First-principles data

crystal & space group & case & method & remark & result & lab value \\
\hline
tetragonal LaSc$_2$Zn & #99 & - & AM05 & - & formation energy from the elements -0.10 eV atom⁻¹ & - \\
phenacite-type Ge$_3$N$_4$ & - & -1% (10$\bar{1}$0) biaxial strain & r2SCAN & - & computed energy band gap 2.76 eV & - \\
orthorhombic O$_5$Ta$_2$ & #59 & +3% (001) biaxial strain & r2SCAN & - & length of lattice vector a 3.951 Å; cell length b 13.39 Å; c-axis length 3.845 Å; D$_{calc}$ 7.211 g/cc; mean nearest-neighbour (NN) spacing 1.962 Å; smallest first-neighbour distance of oxygen 1.924 Å & unstrained O5Ta2 (orthorhombic): density = 8 g/cm³ \\
rhombohedral ordered BiSbS$_{1.5}$Te$_{1.5}$ & #166 & - & r2SCAN+D3(BJ) & - & V/N 29.2 Å3/atom & - \\
monoclinic AlInN$_6$Sc$_4$ & #12 & - & AM05 & doubtful: it includes the strain energy of another functional's geometry & formation energy from the elements -1.61 eV atom⁻¹ & - \\
Ti2Ru4IrAl3 & P4mm & - & r2SCAN & - & phonon-limited basal-plane resistivity at 300 K 13.15 μΩ-cm; phonon-limited electrical resistivity ρ$_c$ at 300 K 21.79 μΩ-cm; λ 0.366; mean free path of electrons at 300 K 9.778 nm & - \\
cubic CaIn$_2$Mg & #225 & - & PET-OMAD-S (machine-learned potential) & - & lowest zone-center optical phonon frequency (negative if imaginary) 86.06 cm^-1 & - \\
tetragonal Pt$_2$Sc$_3$Zn & #123 & - & PET-OMat-S (machine-learned potential) & - & bulk elastic modulus 108 GPa & - \\